{"compound": "orthorhombic ordered Cs₀.₅Rb₀.₅AuSe", "space_group": "Amm2, no. 38", "method": "r2SCAN with spin–orbit coupling", "magnitude of the valence-band spin splitting [meV]": 0.00, "conduction-band spin splitting [meV]": 17}
{"compound": "Ca3Pb(CO3)4", "space_group": "R32", "method": "r2SCAN with spin–orbit coupling", "magnitude of the valence-band spin splitting [meV]": 0.00, "conduction-band spin splitting [meV]": 82, "spin-splitting coefficient α for conduction electrons [eV Å]": 0.21}
{"compound": "rhombohedral LiMg₂ReH₆", "space_group": "R3̄m, no. 166", "method": "r2SCAN with spin–orbit coupling", "magnitude of the valence-band spin splitting [meV]": 0.00, "valence-band spin-splitting coefficient α [eV Å]": 0.00, "conduction-band spin splitting [meV]": 0.00, "spin-splitting coefficient α for conduction electrons [eV Å]": 0.00}
{"compound": "triclinic InBrCl₂", "space_group": "P1̄, no. 2", "method": "r2SCAN with spin–orbit coupling", "magnitude of the valence-band spin splitting [meV]": 0.00, "valence-band spin-splitting coefficient α [eV Å]": 0.00, "conduction-band spin splitting [meV]": 0.00, "spin-splitting coefficient α for conduction electrons [eV Å]": 0.00}
{"compound": "CaAgScS3", "space_group": "Cmcm", "method": "r2SCAN with spin–orbit coupling", "magnitude of the valence-band spin splitting [meV]": 0.00, "valence-band spin-splitting coefficient α [eV Å]": 0.00, "conduction-band spin splitting [meV]": 0.00, "spin-splitting coefficient α for conduction electrons [eV Å]": 0.00}
{"compound": "tetragonal SrPbHg₂F₈", "space_group": "I4̄m2, no. 119", "method": "r2SCAN with spin–orbit coupling", "magnitude of the valence-band spin splitting [meV]": 2, "conduction-band spin splitting [meV]": 0.00}
{"compound": "tetragonal Sr₃Sc₂O₆", "space_group": "I4/mmm, no. 139", "method": "r2SCAN with spin–orbit coupling", "magnitude of the valence-band spin splitting [meV]": 0.00, "valence-band spin-splitting coefficient α [eV Å]": 0.00, "conduction-band spin splitting [meV]": 0.00, "spin-splitting coefficient α for conduction electrons [eV Å]": 0.00}
{"compound": "trigonal CaGeWO₆", "space_group": "P3̄1c, no. 163", "method": "r2SCAN with spin–orbit coupling", "magnitude of the valence-band spin splitting [meV]": 0.00, "valence-band spin-splitting coefficient α [eV Å]": 0.00, "conduction-band spin splitting [meV]": 0.00, "spin-splitting coefficient α for conduction electrons [eV Å]": 0.00}
{"compound": "monoclinic La(SeO₃)F", "space_group": "P2₁/m, no. 11", "method": "r2SCAN with spin–orbit coupling", "magnitude of the valence-band spin splitting [meV]": 0.00, "valence-band spin-splitting coefficient α [eV Å]": 0.00, "conduction-band spin splitting [meV]": 0.00, "spin-splitting coefficient α for conduction electrons [eV Å]": 0.00}
{"compound": "trigonal ordered Ba₁.₅Sr₀.₅PN₃", "space_group": "P3̄m1, no. 164", "method": "r2SCAN with spin–orbit coupling", "magnitude of the valence-band spin splitting [meV]": 0.00, "valence-band spin-splitting coefficient α [eV Å]": 0.00, "conduction-band spin splitting [meV]": 0.00, "spin-splitting coefficient α for conduction electrons [eV Å]": 0.00}
{"compound": "Ca2Ti6O11N2", "space_group": "Cm", "method": "r2SCAN with spin–orbit coupling", "magnitude of the valence-band spin splitting [meV]": 8, "conduction-band spin splitting [meV]": 0.00}
{"compound": "orthorhombic Ce₂O(PO₄)₂", "space_group": "Cmce, no. 64", "method": "r2SCAN with spin–orbit coupling", "magnitude of the valence-band spin splitting [meV]": 0.00, "valence-band spin-splitting coefficient α [eV Å]": 0.00, "conduction-band spin splitting [meV]": 0.00, "spin-splitting coefficient α for conduction electrons [eV Å]": 0.00}
{"compound": "FrKHfO3", "space_group": "Cmcm", "method": "r2SCAN with spin–orbit coupling", "magnitude of the valence-band spin splitting [meV]": 0.00, "valence-band spin-splitting coefficient α [eV Å]": 0.00, "conduction-band spin splitting [meV]": 0.00, "spin-splitting coefficient α for conduction electrons [eV Å]": 0.00}
{"compound": "orthorhombic Ba₅Ga₄Se₁₀", "space_group": "Fmm2, no. 42", "method": "r2SCAN with spin–orbit coupling", "magnitude of the valence-band spin splitting [meV]": 3, "valence-band spin-splitting coefficient α [eV Å]": 0.06, "conduction-band spin splitting [meV]": 11}
{"compound": "Ag2PbHgCl6", "space_group": "R3", "method": "r2SCAN with spin–orbit coupling", "magnitude of the valence-band spin splitting [meV]": 0.00, "valence-band spin-splitting coefficient α [eV Å]": 0.06, "conduction-band spin splitting [meV]": 22, "spin-splitting coefficient α for conduction electrons [eV Å]": 0.24}
{"compound": "triclinic KAgBr₆", "space_group": "P1̄, no. 2", "method": "r2SCAN with spin–orbit coupling", "magnitude of the valence-band spin splitting [meV]": 0.00, "valence-band spin-splitting coefficient α [eV Å]": 0.00, "conduction-band spin splitting [meV]": 0.00, "spin-splitting coefficient α for conduction electrons [eV Å]": 0.00}
{"compound": "tetragonal CsTaCl₂F₄", "space_group": "P4₂/mcm, no. 132", "method": "r2SCAN with spin–orbit coupling", "magnitude of the valence-band spin splitting [meV]": 0.00, "valence-band spin-splitting coefficient α [eV Å]": 0.00, "conduction-band spin splitting [meV]": 0.00, "spin-splitting coefficient α for conduction electrons [eV Å]": 0.00}
{"compound": "SrCaOTe", "space_group": "P4/nmm", "method": "r2SCAN with spin–orbit coupling", "magnitude of the valence-band spin splitting [meV]": 0.00, "valence-band spin-splitting coefficient α [eV Å]": 0.00, "conduction-band spin splitting [meV]": 0.00, "spin-splitting coefficient α for conduction electrons [eV Å]": 0.00}
{"compound": "triclinic C₃₀H₃₂N₂O₂S₂Si₂", "space_group": "P1̄, no. 2", "method": "r2SCAN with spin–orbit coupling", "magnitude of the valence-band spin splitting [meV]": 0.00, "valence-band spin-splitting coefficient α [eV Å]": 0.00, "conduction-band spin splitting [meV]": 0.00, "spin-splitting coefficient α for conduction electrons [eV Å]": 0.00}
{"compound": "orthorhombic Ca₃B₂N₄", "space_group": "Immm, no. 71", "method": "r2SCAN with spin–orbit coupling", "magnitude of the valence-band spin splitting [meV]": 0.00, "valence-band spin-splitting coefficient α [eV Å]": 0.00, "conduction-band spin splitting [meV]": 0.00, "spin-splitting coefficient α for conduction electrons [eV Å]": 0.00}
{"compound": "Cs3NaMo2O8", "space_group": "P-3m1", "method": "r2SCAN with spin–orbit coupling", "magnitude of the valence-band spin splitting [meV]": 0.00, "valence-band spin-splitting coefficient α [eV Å]": 0.00, "conduction-band spin splitting [meV]": 0.00, "spin-splitting coefficient α for conduction electrons [eV Å]": 0.00}
{"compound": "rhombohedral KBe₂(BO₃)F₂ (KBBF)", "space_group": "R32, no. 155", "method": "r2SCAN with spin–orbit coupling", "magnitude of the valence-band spin splitting [meV]": 13, "conduction-band spin splitting [meV]": 0.00}
{"compound": "monoclinic C₁₁H₁₇NO₂", "space_group": "P2₁, no. 4", "method": "r2SCAN with spin–orbit coupling", "magnitude of the valence-band spin splitting [meV]": 0.00, "conduction-band spin splitting [meV]": 0.00}
{"compound": "rhombohedral Cs₂CaTa₆Cl₁₈", "space_group": "R3̄, no. 148", "method": "r2SCAN with spin–orbit coupling", "magnitude of the valence-band spin splitting [meV]": 0.00, "valence-band spin-splitting coefficient α [eV Å]": 0.00, "conduction-band spin splitting [meV]": 0.00, "spin-splitting coefficient α for conduction electrons [eV Å]": 0.00}
{"compound": "orthorhombic Na₂CuMgBr₅", "space_group": "Cmc2₁, no. 36", "method": "r2SCAN with spin–orbit coupling", "magnitude of the valence-band spin splitting [meV]": 7, "valence-band spin-splitting coefficient α [eV Å]": 0.17, "conduction-band spin splitting [meV]": 0.00}
{"compound": "monoclinic K₂LiCuCl₆", "space_group": "P2₁/c, no. 14", "method": "r2SCAN with spin–orbit coupling", "magnitude of the valence-band spin splitting [meV]": 0.00, "valence-band spin-splitting coefficient α [eV Å]": 0.00, "conduction-band spin splitting [meV]": 0.00, "spin-splitting coefficient α for conduction electrons [eV Å]": 0.00}
{"compound": "tetragonal Ba₂OSe", "space_group": "I4̄2d, no. 122", "method": "r2SCAN with spin–orbit coupling", "magnitude of the valence-band spin splitting [meV]": 100, "valence-band spin-splitting coefficient α [eV Å]": 0.42, "conduction-band spin splitting [meV]": 0.00}
{"compound": "tetragonal Rb₂KPaF₈", "space_group": "I4̄m2, no. 119", "method": "r2SCAN with spin–orbit coupling", "magnitude of the valence-band spin splitting [meV]": 0.00, "conduction-band spin splitting [meV]": 0.00}
{"compound": "triclinic C₂₀H₁₂ClO₂PS", "space_group": "P1̄, no. 2", "method": "r2SCAN with spin–orbit coupling", "magnitude of the valence-band spin splitting [meV]": 0.00, "valence-band spin-splitting coefficient α [eV Å]": 0.00, "conduction-band spin splitting [meV]": 0.00, "spin-splitting coefficient α for conduction electrons [eV Å]": 0.00}
{"compound": "orthorhombic InGaSn₂S₅", "space_group": "Cmc2₁, no. 36", "method": "r2SCAN with spin–orbit coupling", "magnitude of the valence-band spin splitting [meV]": 0.00, "valence-band spin-splitting coefficient α [eV Å]": 0.06, "conduction-band spin splitting [meV]": 37}
{"compound": "monoclinic C₆H₁₀CdCl₄N₂", "space_group": "P2₁/c, no. 14", "method": "r2SCAN with spin–orbit coupling", "magnitude of the valence-band spin splitting [meV]": 0.00, "valence-band spin-splitting coefficient α [eV Å]": 0.00, "conduction-band spin splitting [meV]": 0.00, "spin-splitting coefficient α for conduction electrons [eV Å]": 0.00}
{"compound": "triclinic C₁₁H₁₉NO₄", "space_group": "P1, no. 1", "method": "r2SCAN with spin–orbit coupling", "magnitude of the valence-band spin splitting [meV]": 0.00, "conduction-band spin splitting [meV]": 0.00}